First-principles data

* diamond cubic silicon (space group Fd-3m), defect pair of a substitutional Au dopant and the Mn interstitial (Au(Si)–Mn(i)), -1 charge state, S = 5/2, near-C3v symmetry: hybrid DFT (HSE06) (remark: sensitive to the k-mesh) net spin on all the Au atoms 0.04 electrons, net spin on all the Mn atoms 4.17 electrons, net spin on all the Si atoms 0.79 electrons
* 4H-SiC (space group P63mc), interstitial Au, 4H polytype, charge +2, spin 1/2, about Cs symmetry: hybrid DFT (HSE06) net spin on all the Au atoms 0.17 electrons, net spin on all the C atoms 0.74 electrons, net spin on all the Si atoms 0.09 electrons